Computed values

Compound & Case & Theory & Remark & ΔE$_{seg}$, 5th atomic layer → surface layer (< 0 if favourable) [eV] & Third-atomic-layer segregation energy referenced to the fifth atomic layer (negative if exothermic) [eV] \\
\hline
bare InP(111)A(2×2) slab & neutral Ga atom on In's site, 1.80 nm² cell & ωB97M-V//r2SCAN+rVV10 & r2SCAN+rVV10 missed its lab check & 0.02 & -0.02 \\